wurtzite AlN:Zr with 18.8% cation-site substitution and 6.25% of cation sites vacant for charge compensation, zero stress, single Al36Zr9N48 SQS, lowest-energy unconstrained switching path found, 48 f.u. reversed
functional: HSE06 on r²SCAN+rVV10 geometries
remark: not checked against measurements
ΔEsw (switching barrier): 53.8 meV per formula unit

wurtzite-structure AlN with 16.7% of its cation sites occupied by Y, (0001) film, in-plane biaxial strain -1%, a single quasi-random Al40Y8N48 configuration, best (lowest) unconstrained path found for reversing P in 48 f.u.
functional: DFT (PBEsol)
remark: not checked against measurements
ΔEsw (switching barrier): 61.8 meV per formula unit

polar orthorhombic HfO2 with Te substituting for 12.5% of the cations, σ = 0, one Hf28Te4O64 SQS supercell, coherent polarization reversal with polar/spacer layer exchange
functional: DFT (PBEsol)
remark: not checked against measurements
ΔEsw (switching barrier): 89.7 meV per formula unit
energy difference between the reversed and initial states at fixed dopant positions: 5.7 meV per formula unit
½ΔP on switching, c-axis component: 45.0 μC/cm2

wurtzite GaN:Zr with 18.8% cation-site substitution and 6.25% of cation sites vacant for charge compensation, zero stress, single Ga36Zr9N48 SQS, lowest-energy unconstrained switching path found, 48 f.u. reversed
functional: HSE06 on r²SCAN+rVV10 geometries
remark: not checked against measurements
ΔEsw (switching barrier): 69.6 meV per formula unit